First-principles data

tetragonal rubidium copper sulfide RbCuS (P4_2/m, tetragonal) by DFT-r2SCAN → mass fraction released as S in the first step 5.9 %